Computed values

- Mo at the Σ9 (221)[1-10] symmetric tilt grain boundary in fcc Cu, substituting for Cu, 1.3 solute atoms per nm²: DFT (LDA) (remark: the functionals differ on the solute's moment) magnetic moment of the Mo solute 0.00 μB